Q: What does HSE06 give for Mg8SeTe7 (Pmm2, No. 25) (uniaxially strained by +3% along [010])?
A: The mean electron effective mass is 0.20 electron masses.

Q: What does PBEsol give for sodium manganese bismuth oxide (Na3Mn2BiO6) (C2, No. 5) (+0.75% isotropic strain within the (001) plane)?
A: The mean electron effective mass is 1.55 electron masses.